Computed values

## HfIrGe in Pnma, relaxed using the r2SCAN functional, b the shortest axis and c the longest
r²SCAN with spin–orbit coupling + Boltzmann transport with a constant mean free path results
remark: not checked against measurements
orbital MR (B ⊥ I, Bλ = 100 T nm, three-axis average): 1.3 %
orbital MR (B ⊥ I, Bλ = 1000 T nm, three-axis average): 45 %
longitudinal orbital magnetoresistance Δρ/ρ at Bℓ = 100 T nm, averaged over three axes: 0.53 %
longitudinal orbital magnetoresistance Δρ/ρ at Bℓ = 1000 T nm, averaged over three axes: 13 %

## Ca3Tl5 in Cmcm, relaxed using the r2SCAN functional, b the shortest axis and c the longest
r²SCAN + Boltzmann transport with a constant mean free path results
remark: not checked against measurements
orbital MR (B ⊥ I, Bλ = 100 T nm, three-axis average): 4.3 %
orbital MR (B ⊥ I, Bλ = 1000 T nm, three-axis average): 76 %
longitudinal orbital magnetoresistance Δρ/ρ at Bℓ = 100 T nm, averaged over three axes: 2.1 %
longitudinal orbital magnetoresistance Δρ/ρ at Bℓ = 1000 T nm, averaged over three axes: 27 %

## BaSb3 in C2/m, r2SCAN-relaxed structure, c < b < a
r²SCAN + Boltzmann transport with a constant mean free path results
remark: not checked against measurements; without dispersion, so weakly bound layers or chains may lie too far apart
orbital MR (B ⊥ I, Bλ = 100 T nm, three-axis average): 2.9 %
orbital MR (B ⊥ I, Bλ = 1000 T nm, three-axis average): 100 %
longitudinal orbital magnetoresistance Δρ/ρ at Bℓ = 100 T nm, averaged over three axes: 1.1 %
longitudinal orbital magnetoresistance Δρ/ρ at Bℓ = 1000 T nm, averaged over three axes: 14 %

## Sr2Pb3 in P4/mbm, crystal structure from r2SCAN
PBEsol + Boltzmann transport with a constant mean free path results
remark: not checked against measurements
orbital MR (B ⊥ I, Bλ = 100 T nm, three-axis average): 2.3 %
orbital MR (B ⊥ I, Bλ = 1000 T nm, three-axis average): 41 %
longitudinal orbital magnetoresistance Δρ/ρ at Bℓ = 100 T nm, averaged over three axes: 1.0 %
longitudinal orbital magnetoresistance Δρ/ρ at Bℓ = 1000 T nm, averaged over three axes: 15 %

## Ca6Ag16N in Im-3m, crystal structure from r2SCAN
HSE06 + Boltzmann transport with a constant mean free path results
remark: not checked against measurements
orbital MR (B ⊥ I, Bλ = 100 T nm, three-axis average): 10 %
orbital MR (B ⊥ I, Bλ = 1000 T nm, three-axis average): 140 %
longitudinal orbital magnetoresistance Δρ/ρ at Bℓ = 100 T nm, averaged over three axes: 6.9 %
longitudinal orbital magnetoresistance Δρ/ρ at Bℓ = 1000 T nm, averaged over three axes: 60 %

## LaIr2As2 in P4/nmm, crystal structure from r2SCAN
PBEsol + Boltzmann transport with a constant mean free path results
remark: not checked against measurements
orbital MR (B ⊥ I, Bλ = 100 T nm, three-axis average): 1.8 %
orbital MR (B ⊥ I, Bλ = 1000 T nm, three-axis average): 37 %
longitudinal orbital magnetoresistance Δρ/ρ at Bℓ = 100 T nm, averaged over three axes: 0.60 %
longitudinal orbital magnetoresistance Δρ/ρ at Bℓ = 1000 T nm, averaged over three axes: 12 %

## LaAuAl in Pnma, r2SCAN-optimized geometry with lattice parameters b < c < a
LAK + Boltzmann transport with a constant mean free path results
remark: not checked against measurements
orbital MR (B ⊥ I, Bλ = 100 T nm, three-axis average): 3.1 %
orbital MR (B ⊥ I, Bλ = 1000 T nm, three-axis average): 67 %
longitudinal orbital magnetoresistance Δρ/ρ at Bℓ = 100 T nm, averaged over three axes: 1.4 %
longitudinal orbital magnetoresistance Δρ/ρ at Bℓ = 1000 T nm, averaged over three axes: 28 %

## B20 PtAl in P213, r2SCAN structure
r²SCAN + Boltzmann transport with a constant mean free path results
remark: not checked against measurements
orbital MR (B ⊥ I, Bλ = 100 T nm, three-axis average): 1.6 %
orbital MR (B ⊥ I, Bλ = 1000 T nm, three-axis average): 71 %
longitudinal orbital magnetoresistance Δρ/ρ at Bℓ = 100 T nm, averaged over three axes: 0.40 %
longitudinal orbital magnetoresistance Δρ/ρ at Bℓ = 1000 T nm, averaged over three axes: 11 %

## Sr3Ir4Sn4 in I-43m, r2SCAN structure
PBEsol + Boltzmann transport with a constant mean free path results
remark: not checked against measurements
orbital MR (B ⊥ I, Bλ = 100 T nm, three-axis average): 2.1 %
orbital MR (B ⊥ I, Bλ = 1000 T nm, three-axis average): 72 %
longitudinal orbital magnetoresistance Δρ/ρ at Bℓ = 100 T nm, averaged over three axes: 1.4 %
longitudinal orbital magnetoresistance Δρ/ρ at Bℓ = 1000 T nm, averaged over three axes: 25 %

## Mg2Cu in Fddd, r2SCAN-relaxed structure, a < b < c
r²SCAN + Boltzmann transport with a constant mean free path results
remark: not checked against measurements
orbital MR (B ⊥ I, Bλ = 100 T nm, three-axis average): 4.1 %
orbital MR (B ⊥ I, Bλ = 1000 T nm, three-axis average): 87 %
longitudinal orbital magnetoresistance Δρ/ρ at Bℓ = 100 T nm, averaged over three axes: 1.9 %
longitudinal orbital magnetoresistance Δρ/ρ at Bℓ = 1000 T nm, averaged over three axes: 32 %

## Sr3Ge2N2 in P21/m, relaxed using the r2SCAN functional, b the shortest axis and c the longest
HSE06 + Boltzmann transport with a constant mean free path results
remark: not checked against measurements
orbital MR (B ⊥ I, Bλ = 100 T nm, three-axis average): 1.3 %
orbital MR (B ⊥ I, Bλ = 1000 T nm, three-axis average): 68 %
longitudinal orbital magnetoresistance Δρ/ρ at Bℓ = 100 T nm, averaged over three axes: 1.1 %
longitudinal orbital magnetoresistance Δρ/ρ at Bℓ = 1000 T nm, averaged over three axes: 54 %

## LuGa3 in Pm-3m, r2SCAN structure
PBEsol + Boltzmann transport with a constant mean free path results
remark: not checked against measurements
orbital MR (B ⊥ I, Bλ = 100 T nm, three-axis average): 1.7 %
orbital MR (B ⊥ I, Bλ = 1000 T nm, three-axis average): 40 %
longitudinal orbital magnetoresistance Δρ/ρ at Bℓ = 100 T nm, averaged over three axes: 1.2 %
longitudinal orbital magnetoresistance Δρ/ρ at Bℓ = 1000 T nm, averaged over three axes: 24 %

## Lu8Te in P-62m, crystal structure from r2SCAN
PBEsol + Boltzmann transport with a constant mean free path results
remark: not checked against measurements
orbital MR (B ⊥ I, Bλ = 100 T nm, three-axis average): 1.5 %
orbital MR (B ⊥ I, Bλ = 1000 T nm, three-axis average): 48 %
longitudinal orbital magnetoresistance Δρ/ρ at Bℓ = 100 T nm, averaged over three axes: 0.62 %
longitudinal orbital magnetoresistance Δρ/ρ at Bℓ = 1000 T nm, averaged over three axes: 17 %

## LaIrAs in I41md, crystal structure from r2SCAN
PBEsol + Boltzmann transport with a constant mean free path results
remark: not checked against measurements
orbital MR (B ⊥ I, Bλ = 100 T nm, three-axis average): 1.7 %
orbital MR (B ⊥ I, Bλ = 1000 T nm, three-axis average): 46 %
longitudinal orbital magnetoresistance Δρ/ρ at Bℓ = 100 T nm, averaged over three axes: 0.49 %
longitudinal orbital magnetoresistance Δρ/ρ at Bℓ = 1000 T nm, averaged over three axes: 9.8 %

## LaPt4In in F-43m, crystal structure from r2SCAN
LAK + Boltzmann transport with a constant mean free path results
remark: not checked against measurements
orbital MR (B ⊥ I, Bλ = 100 T nm, three-axis average): 1.2 %
orbital MR (B ⊥ I, Bλ = 1000 T nm, three-axis average): 50 %
longitudinal orbital magnetoresistance Δρ/ρ at Bℓ = 100 T nm, averaged over three axes: 0.71 %
longitudinal orbital magnetoresistance Δρ/ρ at Bℓ = 1000 T nm, averaged over three axes: 31 %

## V3CP in Cmcm, r2SCAN cell and atomic positions, with b > c > a
LAK + Boltzmann transport with a constant mean free path results
remark: not checked against measurements
orbital MR (B ⊥ I, Bλ = 100 T nm, three-axis average): 1.8 %
orbital MR (B ⊥ I, Bλ = 1000 T nm, three-axis average): 43 %
longitudinal orbital magnetoresistance Δρ/ρ at Bℓ = 100 T nm, averaged over three axes: 0.83 %
longitudinal orbital magnetoresistance Δρ/ρ at Bℓ = 1000 T nm, averaged over three axes: 17 %

## Lu3Os in Pnma, r²SCAN meta-GGA geometry, axes labelled b, a, c from longest to shortest
r²SCAN + Boltzmann transport with a constant mean free path results
remark: not checked against measurements
orbital MR (B ⊥ I, Bλ = 100 T nm, three-axis average): 3.6 %
orbital MR (B ⊥ I, Bλ = 1000 T nm, three-axis average): 88 %
longitudinal orbital magnetoresistance Δρ/ρ at Bℓ = 100 T nm, averaged over three axes: 2.1 %
longitudinal orbital magnetoresistance Δρ/ρ at Bℓ = 1000 T nm, averaged over three axes: 43 %

## Hf2Ni2Sn in P4/mbm, crystal structure from r2SCAN
LAK + Boltzmann transport with a constant mean free path results
remark: not checked against measurements
orbital MR (B ⊥ I, Bλ = 100 T nm, three-axis average): 1.3 %
orbital MR (B ⊥ I, Bλ = 1000 T nm, three-axis average): 34 %
longitudinal orbital magnetoresistance Δρ/ρ at Bℓ = 100 T nm, averaged over three axes: 0.97 %
longitudinal orbital magnetoresistance Δρ/ρ at Bℓ = 1000 T nm, averaged over three axes: 20 %

## gamma-Nb4N3, crystal structure from r2SCAN
LAK + Boltzmann transport with a constant mean free path results
remark: not checked against measurements
orbital MR (B ⊥ I, Bλ = 100 T nm, three-axis average): 0.80 %
orbital MR (B ⊥ I, Bλ = 1000 T nm, three-axis average): 25 %
longitudinal orbital magnetoresistance Δρ/ρ at Bℓ = 100 T nm, averaged over three axes: 0.22 %
longitudinal orbital magnetoresistance Δρ/ρ at Bℓ = 1000 T nm, averaged over three axes: 5.1 %

## HfNi4P2 in P42/mnm, r2SCAN structure
HSE06 + Boltzmann transport with a constant mean free path results
remark: not checked against measurements
orbital MR (B ⊥ I, Bλ = 100 T nm, three-axis average): 2.0 %
orbital MR (B ⊥ I, Bλ = 1000 T nm, three-axis average): 44 %
longitudinal orbital magnetoresistance Δρ/ρ at Bℓ = 100 T nm, averaged over three axes: 0.62 %
longitudinal orbital magnetoresistance Δρ/ρ at Bℓ = 1000 T nm, averaged over three axes: 10 %

## CsAgCl3 in I4/mmm, crystal structure from r2SCAN
r²SCAN + Boltzmann transport with a constant mean free path results
remark: not checked against measurements; without dispersion, so weakly bound layers or chains may lie too far apart
orbital MR (B ⊥ I, Bλ = 100 T nm, three-axis average): 1.5 %
orbital MR (B ⊥ I, Bλ = 1000 T nm, three-axis average): 54 %
longitudinal orbital magnetoresistance Δρ/ρ at Bℓ = 100 T nm, averaged over three axes: 0.35 %
longitudinal orbital magnetoresistance Δρ/ρ at Bℓ = 1000 T nm, averaged over three axes: 6.7 %

## K6ZnBi5 in Pmmn, r2SCAN structure, axes a < c < b
r²SCAN + Boltzmann transport with a constant mean free path results
remark: not checked against measurements; without dispersion, so weakly bound layers or chains may lie too far apart; its Fermi surface is small, so slight doping could change this greatly
orbital MR (B ⊥ I, Bλ = 100 T nm, three-axis average): 1.9 %
orbital MR (B ⊥ I, Bλ = 1000 T nm, three-axis average): 100 %
longitudinal orbital magnetoresistance Δρ/ρ at Bℓ = 100 T nm, averaged over three axes: 1.5 %
longitudinal orbital magnetoresistance Δρ/ρ at Bℓ = 1000 T nm, averaged over three axes: 44 %

## Nb3Ga2 in P4/mbm, crystal structure from r2SCAN
LAK + Boltzmann transport with a constant mean free path results
remark: not checked against measurements
orbital MR (B ⊥ I, Bλ = 100 T nm, three-axis average): 1.5 %
orbital MR (B ⊥ I, Bλ = 1000 T nm, three-axis average): 38 %
longitudinal orbital magnetoresistance Δρ/ρ at Bℓ = 100 T nm, averaged over three axes: 0.47 %
longitudinal orbital magnetoresistance Δρ/ρ at Bℓ = 1000 T nm, averaged over three axes: 7.2 %

## fcc Ca in Fm-3m, crystal structure from r2SCAN
PBEsol + Boltzmann transport with a constant mean free path results
remark: not checked against measurements
orbital MR (B ⊥ I, Bλ = 100 T nm, three-axis average): 2.2 %
orbital MR (B ⊥ I, Bλ = 1000 T nm, three-axis average): 43 %
longitudinal orbital magnetoresistance Δρ/ρ at Bℓ = 100 T nm, averaged over three axes: 2.0 %
longitudinal orbital magnetoresistance Δρ/ρ at Bℓ = 1000 T nm, averaged over three axes: 36 %

## HfNi4As2 in P42/mnm, crystal structure from r2SCAN
r²SCAN + Boltzmann transport with a constant mean free path results
remark: not checked against measurements
orbital MR (B ⊥ I, Bλ = 100 T nm, three-axis average): 1.7 %
orbital MR (B ⊥ I, Bλ = 1000 T nm, three-axis average): 42 %
longitudinal orbital magnetoresistance Δρ/ρ at Bℓ = 100 T nm, averaged over three axes: 0.87 %
longitudinal orbital magnetoresistance Δρ/ρ at Bℓ = 1000 T nm, averaged over three axes: 15 %

## LaPt5 in P6/mmm, crystal structure from r2SCAN
r²SCAN with spin–orbit coupling + Boltzmann transport with a constant mean free path results
remark: not checked against measurements
orbital MR (B ⊥ I, Bλ = 100 T nm, three-axis average): 2.6 %
orbital MR (B ⊥ I, Bλ = 1000 T nm, three-axis average): 57 %
longitudinal orbital magnetoresistance Δρ/ρ at Bℓ = 100 T nm, averaged over three axes: 1.3 %
longitudinal orbital magnetoresistance Δρ/ρ at Bℓ = 1000 T nm, averaged over three axes: 20 %

## ScOsB2 in Pnma, relaxed using the r2SCAN functional, b the shortest axis and c the longest
HSE06 + Boltzmann transport with a constant mean free path results
remark: not checked against measurements
orbital MR (B ⊥ I, Bλ = 100 T nm, three-axis average): 1.4 %
orbital MR (B ⊥ I, Bλ = 1000 T nm, three-axis average): 46 %
longitudinal orbital magnetoresistance Δρ/ρ at Bℓ = 100 T nm, averaged over three axes: 0.98 %
longitudinal orbital magnetoresistance Δρ/ρ at Bℓ = 1000 T nm, averaged over three axes: 19 %

## K4P3 in Cmcm, r2SCAN-relaxed structure, a < b < c
r²SCAN + Boltzmann transport with a constant mean free path results
remark: not checked against measurements; without dispersion, so weakly bound layers or chains may lie too far apart
orbital MR (B ⊥ I, Bλ = 100 T nm, three-axis average): 0.40 %
orbital MR (B ⊥ I, Bλ = 1000 T nm, three-axis average): 32 %
longitudinal orbital magnetoresistance Δρ/ρ at Bℓ = 100 T nm, averaged over three axes: 0.15 %
longitudinal orbital magnetoresistance Δρ/ρ at Bℓ = 1000 T nm, averaged over three axes: 7.6 %

## SrZn5 in Pnma, r2SCAN-optimized geometry with lattice parameters b < c < a
r²SCAN + Boltzmann transport with a constant mean free path results
remark: not checked against measurements
orbital MR (B ⊥ I, Bλ = 100 T nm, three-axis average): 5.4 %
orbital MR (B ⊥ I, Bλ = 1000 T nm, three-axis average): 94 %
longitudinal orbital magnetoresistance Δρ/ρ at Bℓ = 100 T nm, averaged over three axes: 3.0 %
longitudinal orbital magnetoresistance Δρ/ρ at Bℓ = 1000 T nm, averaged over three axes: 38 %

## RbAu4In6 in P-6m2, crystal structure from r2SCAN
r²SCAN with spin–orbit coupling + Boltzmann transport with a constant mean free path results
remark: not checked against measurements
orbital MR (B ⊥ I, Bλ = 100 T nm, three-axis average): 3.8 %
orbital MR (B ⊥ I, Bλ = 1000 T nm, three-axis average): 81 %
longitudinal orbital magnetoresistance Δρ/ρ at Bℓ = 100 T nm, averaged over three axes: 1.6 %
longitudinal orbital magnetoresistance Δρ/ρ at Bℓ = 1000 T nm, averaged over three axes: 24 %

## CaRu2P2 in I4/mmm, r2SCAN structure
LAK + Boltzmann transport with a constant mean free path results
remark: not checked against measurements
orbital MR (B ⊥ I, Bλ = 100 T nm, three-axis average): 0.36 %
orbital MR (B ⊥ I, Bλ = 1000 T nm, three-axis average): 14 %
longitudinal orbital magnetoresistance Δρ/ρ at Bℓ = 100 T nm, averaged over three axes: 0.13 %
longitudinal orbital magnetoresistance Δρ/ρ at Bℓ = 1000 T nm, averaged over three axes: 5.4 %

## ScIrGe in Pnma, r2SCAN structure, axes b < a < c
r²SCAN with spin–orbit coupling + Boltzmann transport with a constant mean free path results
remark: not checked against measurements
orbital MR (B ⊥ I, Bλ = 100 T nm, three-axis average): 1.4 %
orbital MR (B ⊥ I, Bλ = 1000 T nm, three-axis average): 50 %
longitudinal orbital magnetoresistance Δρ/ρ at Bℓ = 100 T nm, averaged over three axes: 0.33 %
longitudinal orbital magnetoresistance Δρ/ρ at Bℓ = 1000 T nm, averaged over three axes: 8.1 %